Computed values

crystal  symmetry  theory  hyperbolic window width [eV]  mean imaginary dielectric constant ε₂ due to interband transitions at wavelengths of 800 to 2500 nm
Mg₄Pt₅Ga  P4/mmm  r²SCAN  0.00  33